DFT results

| compound | case | functional | remark | ¹⁷O Fermi contact term [MHz] | ¹⁷O hyperfine principal value (smallest in magnitude) [MHz] | principal value of A(¹⁷O) with the second-largest magnitude [MHz] | ¹⁷O hyperfine principal value (largest in magnitude) [MHz] |
|---|---|---|---|---|---|---|---|
| amorphous In-Ga-Zn oxide (In:Ga:Zn = 10:1:1) | O atom (neighbours In at 2.09 Å (which has 5 O), In at 2.13 Å (4 O), In at 2.14 Å (5 O), In at 2.43 Å (7 O); 2.78 Å from the defect) at an O vacancy (charge +1; the missing O was bonded to 2 In and 1 Ga; nearest metals In at 1.8 Å, In at 2.2 Å, Ga at 2.8 Å, In at 3.2 Å and In at 3.5 Å) | LAK on r2SCAN geometries | not checked against measurements; a learned potential made the glass; it may ionize in a larger cell; this form is never the stable one in HSE06 | -66.8 | -54.5 | -55.0 | -91.0 |
| amorphous oxide with a metal composition of In:Ga:Zn = 1:4:1 | O atom (neighbours Ga at 1.98 Å (which has 5 O), Zn at 1.98 Å (4 O), Zn at 2.01 Å (4 O), In at 2.31 Å (5 O); 2.42 Å from the defect) at an O vacancy with one H 4.3 Å away (charge 0; as H on metal; the missing O was bonded to 3 Ga; the metals nearest to the vacant site are Ga at 1.7 Å, Zn at 2.0 Å, In at 2.1 Å, Ga at 3.1 Å and Zn at 3.4 Å) | HSE06 on r2SCAN geometries | not checked against measurements; a learned potential made the glass; this form is never the stable one in HSE06 | -37.1 | -28.3 | -28.7 | -54.2 |
| amorphous oxide with a metal composition of In:Ga:Zn = 5:1:3 | O atom (neighbours In at 2.08 Å (which has 4 O), In at 2.09 Å (5 O), In at 2.10 Å (6 O); 3.45 Å from the defect) at an O vacancy holding one H (charge 0; as H on metal; the missing O was bonded to 2 In and 2 Zn; nearest metals Zn at 2.0 Å, In at 2.1 Å, In at 2.1 Å, Zn at 3.2 Å and Zn at 3.5 Å) | HSE06 on r2SCAN geometries | not checked against measurements; a learned potential made the glass; it may ionize in a larger cell; this form is never the stable one in HSE06 | -49.8 | -41.1 | -41.3 | -67.1 |
| amorphous GaZnO_x (Ga/Zn = 1/2) | O atom (neighbours Ga at 1.89 Å (which has 5 O), Ga at 1.90 Å (3 O), Zn at 1.95 Å (4 O); 2.78 Å from the defect) at an O vacancy (charge +1; the missing O was bonded to 1 Ga and 2 Zn; nearest metals Ga at 1.6 Å, Zn at 1.9 Å, Zn at 2.1 Å, Ga at 2.9 Å and Zn at 3.4 Å) | HSE06 on r2SCAN geometries | not checked against measurements; a learned potential made the glass; this form is never the stable one in HSE06 | -60.0 | -50.1 | -50.6 | -79.4 |
| amorphous oxide with a metal composition of In:Ga:Zn = 1:1:2 | O atom (neighbours Ga at 1.86 Å (which has 3 O), Zn at 2.01 Å (4 O), Zn at 2.04 Å (4 O), Zn at 2.06 Å (4 O); H at 2.14 Å; 2.14 Å from the defect) at an O vacancy with one H 3.4 Å away (charge 0; as H on metal; the missing O was bonded to 2 Ga and 1 Zn; the metals nearest to the vacant site are Ga at 1.3 Å, Ga at 2.0 Å, Zn at 2.6 Å, Zn at 3.1 Å and Zn at 3.4 Å) | HSE06 on r2SCAN geometries | not checked against measurements; a learned potential made the glass; this form is never the stable one in HSE06 | -44.4 | -31.3 | -31.7 | -70.1 |
| low-density amorphous InGaZnO₄ (4.75 g/cm³) | O atom (neighbours In at 2.05 Å (which has 3 O), In at 2.06 Å (5 O), In at 2.09 Å (4 O); 4.13 Å from the defect) at an O vacancy (charge +1; the missing O was bonded to 2 In and 1 Zn; nearest metals In at 2.1 Å, Zn at 2.4 Å, Zn at 2.8 Å, Zn at 3.7 Å and Ga at 4.0 Å) | r²SCAN | not checked against measurements; a learned potential made the glass; this form is never the stable one in HSE06 | -51.6 | -39.6 | -40.1 | -75.1 |
| amorphous In-Ga-Zn oxide (In:Ga:Zn = 2:3:1) | O atom (neighbours Ga at 1.80 Å (which has 3 O), Ga at 1.81 Å (4 O); 3.23 Å from the defect) at an O vacancy holding one H (charge 0; as H on metal; the missing O was bonded to 2 In, 1 Ga and 1 Zn; nearest metals In at 2.0 Å, Zn at 2.2 Å, Ga at 2.4 Å, In at 2.9 Å and Ga at 3.5 Å) | LAK on r2SCAN geometries | not checked against measurements; a learned potential made the glass; it may ionize in a larger cell; this form is never the stable one in HSE06 | -31.0 | -20.3 | -20.6 | -52.1 |
| amorphous In-Ga-Zn oxide (In:Ga:Zn = 1:3:6) | O atom (neighbours Zn at 2.06 Å (which has 4 O), Zn at 2.08 Å (5 O), In at 2.11 Å (5 O), In at 2.14 Å (4 O); 2.78 Å from the defect) at an O vacancy holding one H (charge 0; as H on metal; the missing O was bonded to 3 In and 1 Zn; nearest metals Zn at 2.3 Å, In at 2.3 Å, In at 2.3 Å, In at 2.6 Å and In at 3.0 Å) | LAK on r2SCAN geometries | not checked against measurements; a learned potential made the glass; it may ionize in a larger cell; this form is never the stable one in HSE06 | -62.7 | -54.2 | -54.4 | -79.4 |